{"compound": "Gd-doped tetragonal (P42/nmc) Hf0.25Zr0.75O2 with Gd on 6.25% of cation sites and compensating vacancies on 1.56% of O sites", "system": "stress-free, one quasi-random Zr23Hf7Gd2O63 cell", "method": "r2SCAN+rVV10", "average transverse effective charge Z*_T of Gd [e]": 4.05, "average transverse effective charge Z*_T of Zr [e]": 5.40, "average transverse effective charge Z*_T of Hf [e]": 5.27, "average transverse effective charge Z*_T of O [e]": -2.69}